HSE06+D3 run on GaGeTe (space group R-3m) finished: volume = 26.5 Å³ per atom
DFT-r2SCAN run on orthorhombic Y2NiGaGe5 (space group Amm2) finished: volume = 19.2 Å³ per atom